Computed values

Formula & Symmetry & Theory & Remark & Formation enthalpy [eV atom⁻¹] \\
\hline
Sr2HfZrO6 & P21/c, monoclinic & MACE-MPA-0 (machine-learned potential) & - & -3.48 \\
TiWRu2 & P4/mmm, tetragonal & DFT-LDA & doubtful: it includes the strain energy of another functional's geometry & -0.27 \\